Calculated properties

1. ordered Ga0.5Al0.5Sb0.5As0.5 (R3m, rhombohedral): r2SCAN+rVV10 theoretical band gap with spin-orbit coupling 0.00 eV
2. nevskite (BiSe) (P-3m1, trigonal): r2SCAN+rVV10 theoretical band gap with spin-orbit coupling 0.00 eV